Calculations on ZrW2N3 (I4/mmm) with DFT (PBE) (remark: without LO-TO splitting) yield a highest phonon wavenumber at q = 0 (without LO–TO splitting) of 598 cm-1.

With MACE-MPA-0 (machine-learned potential), we obtain for La5LuO9 (R3) (remark: without LO-TO splitting) a highest phonon wavenumber at q = 0 (without LO–TO splitting) of 525 cm-1.